Simulation summary

compound; symmetry; case; theory; remark; result
Nb-doped 2H-WS₂ (P63/mmc) with 3.12% of W sites substituted (5.7×10²⁰ cm⁻³); -; layered crystal in bulk form, neutral dopant superlattice, r2SCAN+rVV10 cell parameters of the undoped host, SOC excluded; TASK on r2SCAN+rVV10 geometries; the same calculation in HSE06 missed its lab check; "conductivity effective mass of the undoped host with the same number of holes in the rigid-band model 0.740 m_0; unscreened Drude plasma frequency of the pure host with equivalent rigid-band hole doping 1.04 eV"
the gas-phase reaction Al(CH2tBu)Cl2 → AlCl2 + CH2tBu; -; -; r2SCAN-D4//PBE0-D3(BJ); not checked against measurements; bond dissociation enthalpy at 298 K 306.9 kJ mol⁻¹
Al:ZrO₂ in the antipolar Pbca phase, 6.25 cation% Al, with compensating V_O on 1.56% of O sites; -; epitaxial constraint: polar phase (001), biaxial strain 0%, orientation of lowest energy for this phase, 1 SQS, Zr₃₀Al₂O₆₃; HSE06 on r2SCAN+rVV10 geometries; not checked against measurements; "top of the occupied states relative to that of the polar orthorhombic Pca2_1 film, anion-aligned -0.02 eV; CBM position referenced to the CBM of the polar Pca21 film, using anion alignment 0.09 eV"
OH-terminated amorphous HfO₂ (6.7 OH nm⁻²); -; "reaction O-H* + Hf(NMe2)4 → O-Hf(NMe2)3* + HNMe2 (Hf(NMe2)4 = tetrakis(dimethylamido)hafnium) at a full inhibitor layer of (diethylamino)trimethylsilane (bound by SiMe3(NEt2) + H* → SiC3H9* + C4H11N; 2.5 per nm²), less one molecule per cell,, supercell area of 1.19 nm²"; optB88-vdW//r2SCAN+rVV10; "not checked against measurements; one patch of a glass that a learned potential made"; E(adsorbed products) − E(separated reactants) -1.58 eV
a shorted capacitor of wurtzite Al0.67Sc0.33N (0001) between Pt(111) electrodes; -; 8 cation planes thick, ordered alloy with zigzag chains of the rarer cation, at +2% biaxial strain, fcc Pt strained to fit the film, abrupt single-domain model; LDA on r2SCAN+rVV10 geometries; the same calculation in HSE06 missed its lab check; "Schottky barrier for electrons ΦBn (P away from the contact) 1.27 eV; electron Schottky barrier height with polarization pointing toward the interface 1.35 eV; Schottky barrier for holes ΦBp (P away from the contact) 0.99 eV; p-type Schottky barrier with polarisation pointing towards the interface 0.91 eV"
gas-phase dissociation RhMe(CO)4 → Rh(CO)4 + CH3; -; -; B2GP-PLYP-D3(BJ)//ωB97X-D3(BJ); not checked against measurements; BDE(0 K) 2.09 eV
gold–mercury neutral-atom pair in isolation; -; unrestricted formalism, lowest electronic state obtained; scalar-relativistic r2SCAN; -; "net unpaired electron count at an internuclear distance of 0.5 Å 1; net unpaired electron count at an internuclear distance of 0.6 Å 1; net unpaired electron count at an internuclear distance of 0.7 Å 1; net unpaired electron count at an internuclear distance of 0.8 Å 1; net unpaired electron count at an internuclear distance of 0.9 Å 1; net unpaired electron count at an internuclear distance of 1 Å 1"
cleavage of hydrogen from surface-bound C₂H₆, with C₂H₅ and H both staying adsorbed, on CoSi₂(111) terminated by silicon; -; -; optB88-vdW//rev-vdW-DF2; not checked against measurements; energy change of the surface reaction, each species adsorbed on its own -0.07 eV
chlorine-terminated Si(001)-2×1 surface; -; neutral C atom on Si's site, surface supercell of 2.36 nm²; ωB97M-V//r2SCAN+rVV10; r2SCAN+rVV10 missed its lab check; "segregation energy from layer 9 to the surface layer, negative if favorable 0.87 eV; segregation energy from layer 9 to layer 2, negative if favorable -0.54 eV; ΔE_seg (L9 → L3, trough site between dimer rows), <0 favourable 0.42 eV; segregation energy from layer 9 to layer 3 (beneath a dimer row), negative if favorable -0.49 eV; segregation energy from layer 9 to layer 4 (between dimer rows), negative if favorable 0.29 eV; ΔE(9→4) under a dimer row, negative when favorable -0.45 eV"
Cu-doped Σ11 (332)[1-10] symmetric tilt grain boundary in bcc Mo; -; one impurity atom per 0.93 nm²; RPBE; only its sign in r2SCAN was checked against measurements; Rice-Wang change in work of separation per solute atom, solute at its most stable site on either fracture surface (negative if embrittling) -0.48 eV
the aqueous cleavage of the Si-O bond of SiF3-OB(OH)2 (a cluster model of borosilicate glass) by HF; -; 3 further explicit waters, etchant at 1 mol/L, associative path; LC-ωPBE-D3(BJ)/SMD//B3LYP-D4; "this method missed its lab check; the change with temperature is unreliable"; log10 k (Eyring, per bond, k in s⁻¹, 80 °C, 1 M etchant) 6.4
CO₂ on Si(100)(2×1) with a single OH and a single H on each dimer, the OH groups aligned on one side of the row; -; coverage 0.85 × 10¹⁴ cm⁻², molecular state; r2SCAN+rVV10; "not checked against measurements; at best metastable, as a reacted form is lower in r2SCAN+rVV10"; ΔE_ads (negative means binding) -0.31 eV
low-density amorphous structure of InGaZnO₄ at 5.53 grams per cubic centimetre; -; "O atom (bonded to 1 In and 2 Ga; 1.73 Å from the defect) at interstitial H (charge -1; as a hydroxyl; nearest metals Ga at 2.6 Å, Ga at 2.7 Å, Zn at 2.8 Å, In at 2.9 Å and In at 3.0 Å)"; r2SCAN; "such values missed their lab check; a learned potential made the glass; metals trap two of the electrons, and in HSE06 such forms are almost never as stable as charge +1; includes a lasting rearrangement of the glass"; "¹⁷O quadrupolar coupling constant C_Q -4.43 MHz; ηQ 0.41"
4-layer MoS₂ slab with the stacking sequence AbA/BaB/AcA/CaC; -; stacking listed bottom to top, anions in uppercase; r2SCAN+rVV10; not checked against measurements; "areal binding energy per interlayer interface 22.20 meV Å⁻²; ΔV (top vacuum − bottom vacuum) -56.6 mV; P_2D (out of plane, positive upward) -0.501 pC/m"
low quartz (SiO₂); -; N_O-P_Si, charge 0, atom: N with 1 P at 1.52 Å and 1 Si at 1.65 Å, part of the defect; r2SCAN ΔSCF; such values missed their lab check; "N 1s core-level binding energy shift relative to substitutional N on the O site in charge state -1 2.52 eV; N 1s initial-state CLS vs. N_O (q = -1) 2.32 eV; final-state screening term in ΔEB(N 1s) relative to N_O(q = -1) 0.20 eV"
amorphous Al₂O₃ with a surface OH density of 7.2 nm⁻²; -; "surface O atom (bonded to Al, and to Si of the adsorbate; accepting an H bond from O; 0.4 Å below the adsorbate-free surface's top heavy atom) beside reacted SiMeCl3 (split into CH3Cl2Si (on O) and Cl (with no bond to the surface)), adsorbate coverage of 0.90 per nm²"; r2SCAN+rVV10; "one small patch, and a learned potential made the glass; the surface is metastable, as it has a lower form; other products may be lower"; "O-Al bond distance 1.74 Å; length of the O-Si bond to the adsorbed species 1.61 Å; H···A distance as acceptor A in O–H···A 2.04 Å"
HfN; Fm-3m; Ag on N's site; PBEsol on r2SCAN geometries; not checked against measurements; dissolution energy of Ag with bulk Ag and N₂ as reference states 8.70 eV
porous low-k organosilicate glass (SiCOH) with two methyl groups per three Si atoms (simulated as Si₂₇C₁₈O₄₅H₅₄); -; one Cl2 molecule, bottleneck of one cell, d(center–nearest atom) = 3.03 Å in the unperturbed host, guest–host d_min = 2.64 Å for Cl···H; rev-vdW-DF2 on r2SCAN+rVV10 geometries; "not checked against measurements; the glass is a bond-switching model; for the intact gas, which may also react with the glass; a lower path may be missing"; "Ea for permeation (highest transition state on the easiest route through the glass vs. the free gas) -0.30 eV; diffusion activation energy ED (maximum along the most favourable pathway through the glass, measured from the most stable site) 0.12 eV"
AlN; P6₃mc, #186; ordered alloy with B on 1 of 4 Al sites, WZ structure, P3m1 Al₃BN₄ cell, charge state q = 0, B substituted on whole (0001) planes, tension ∥ [0001], other σij = 0; r2SCAN; -; "Cauchy stress at 15% tensile strain 51.6 GPa; Cauchy stress at 17.5% tensile strain 50.7 GPa; Cauchy stress at 20% tensile strain 45.6 GPa"
third transition state in the aqueous cleavage of the Ga-O bond of Ga(OH)2(H2O)-OSi(OH)3 (a cluster model of a silicate of Ga) by HF2⁻; -; "3 further explicit waters, etchant at 1 mol/L, a path on which the metal first binds the new group; at this point: H transfer"; ωB97M-V/SMD//B3LYP-D4; -; "Ga(central)–O(leaving) Wiberg index 0.37; charge of the central Ga in Knizia's intrinsic atomic orbital scheme 1.36 e; q_IAO(leaving O) -0.95 e"
K₄P₃; Cmcm, #63; relaxed using the r2SCAN functional, a the shortest axis and c the longest; r2SCAN; without dispersion, so weakly bound layers or chains may lie too far apart; Sharvin conductance per unit area through the (111) plane 0.161 ×10¹⁵ S/m²
bare Ru(0001) slab; -; "C atom (in C12H10Mo; bonded to H, 2 C and Mo, and to Ru of the surface) of reacted Mo(C6H6)2 (split into C12H10Mo (on Ru) and 2 × H (on Ru)), adsorbate coverage of 0.99 per nm²"; RPBE ΔSCF on r2SCAN+rVV10 geometries; "its lab check passed, but had no case like this; other products may be lower"; C 1s core-level binding energy relative to EF (calibrated against one experimental peak) 284.15 eV
amorphous In-Ga-Zn oxide (In:Ga:Zn = 3:1:2); -; "O atom (neighbours Ga at 1.88 Å (which has 4 O), Zn at 1.96 Å (4 O), In at 2.22 Å (6 O), In at 2.33 Å (5 O); 4.13 Å from the defect) at an O vacancy holding one H (charge 0; as H on metal; the missing O was bonded to 2 In, 1 Ga and 1 Zn; nearest metals Zn at 1.9 Å, Ga at 2.0 Å, In at 2.1 Å, In at 2.2 Å and Ga at 3.7 Å)"; HSE06 on r2SCAN geometries; "not checked against measurements; a learned potential made the glass; it may ionize in a larger cell; this form is never the stable one in HSE06"; "isotropic component of the ¹⁷O hyperfine tensor -56.5 MHz; smallest-magnitude principal value of the ¹⁷O hyperfine tensor -49.3 MHz; principal ¹⁷O HFCC (middle in magnitude) -49.4 MHz; ¹⁷O hyperfine principal value (largest in magnitude) -70.9 MHz"
wurtzite Al0.67Sc0.33N with B on 16.7% of the cation sites; -; stress-free, one quasi-random Al24Sc16B8N48 cell; r2SCAN+rVV10; -; "ECN of Al 4.0; average bond length of Al 1.898 Å; ECN of Sc 4.1; average bond length of Sc 2.094 Å; ECN of B 3.1; average bond length of B 1.538 Å"